DFT results

According to HSE06, near-interfacial V_O in an amorphous HfO2/InGa3Zn2O8 bilayer, both layers amorphous (2.0 Å into the amorphous HfO2 from interface 1) (remark: one site in one model; shallow levels aren't counted; includes a wider rearrangement of the stack; a lower structure may be missing) has a stable charge state q for any EF in the a-InGa3Zn2O8 gap of 2 e.